amorphous indium-germanium-antimony-selenium (19 at.% In, 13 at.% Ge, 19 at.% Sb and 49 at.% Se) by r²SCAN+rVV10 (remark: a learned potential made the glass) => mean Born effective charge of germanium 2.10 e, mean Born effective charge of indium 3.12 e, mean Born effective charge of antimony 1.50 e, mean Born effective charge of selenium -2.33 e
amorphous arsenic-tellurium-sulfur (7 at.% As, 20 at.% Te and 73 at.% S) by r²SCAN+rVV10 (remark: a learned potential made the glass) => mean Born effective charge of arsenic 1.89 e, mean Born effective charge of sulfur -0.56 e, mean Born effective charge of tellurium 1.36 e
amorphous Ge-Ti-Nb-Hf-O (cation ratio Ge:Ti:Nb:Hf = 42:27:19:12) by r²SCAN+rVV10 (remark: a learned potential made the glass) => mean Born effective charge of germanium 3.82 e, mean Born effective charge of hafnium 5.06 e, mean Born effective charge of niobium 5.53 e, mean Born effective charge of oxygen -2.16 e, mean Born effective charge of titanium 4.79 e
amorphous Sn-W-Mg-O (cation ratio Sn:W:Mg = 71:16:13) by r²SCAN+rVV10 (remark: a learned potential made the glass) => mean Born effective charge of magnesium 2.24 e, mean Born effective charge of oxygen -2.02 e, mean Born effective charge of tin 4.16 e, mean Born effective charge of tungsten 5.20 e
amorphous silicon-sulfur (24 at.% Si and 76 at.% S) by r²SCAN+rVV10 (remark: a learned potential made the glass) => mean Born effective charge of sulfur -0.73 e, mean Born effective charge of silicon 2.33 e
amorphous silicon-phosphorus-tellurium-sulfur (5 at.% Si, 15 at.% P, 50 at.% Te and 30 at.% S) by r²SCAN+rVV10 (remark: a learned potential made the glass; the alloy has partly unmixed) => mean Born effective charge of phosphorus 1.57 e, mean Born effective charge of sulfur -1.60 e, mean Born effective charge of silicon 2.77 e, mean Born effective charge of tellurium 0.26 e
amorphous antimony-selenium (54 at.% Sb and 46 at.% Se) by r²SCAN+rVV10 (remark: a learned potential made the glass) => mean Born effective charge of antimony 2.21 e, mean Born effective charge of selenium -2.60 e
amorphous Si93Zr7 oxynitride with 87% N by r²SCAN+rVV10 (remark: a learned potential made the glass) => mean Born effective charge of nitrogen -2.48 e, mean Born effective charge of oxygen -2.13 e, mean Born effective charge of silicon 3.31 e, mean Born effective charge of zirconium 4.38 e
amorphous Ge40Se60 by r²SCAN+rVV10 (remark: a learned potential made the glass) => mean Born effective charge of germanium 2.32 e, mean Born effective charge of selenium -1.54 e
amorphous Zn-Hf-O (cation ratio Zn:Hf = 75:25) by r²SCAN+rVV10 (remark: a learned potential made the glass) => mean Born effective charge of hafnium 4.80 e, mean Born effective charge of oxygen -2.24 e, mean Born effective charge of zinc 2.13 e
amorphous Al72B28 oxynitride with 36% N by r²SCAN+rVV10 (remark: a learned potential made the glass) => mean Born effective charge of aluminum 2.75 e, mean Born effective charge of boron 1.99 e, mean Born effective charge of nitrogen -2.15 e, mean Born effective charge of oxygen -1.91 e
amorphous IZO (In:Zn = 77:23) by r²SCAN+rVV10 (remark: a learned potential made the glass) => mean Born effective charge of indium 3.23 e, mean Born effective charge of oxygen -2.15 e, mean Born effective charge of zinc 2.16 e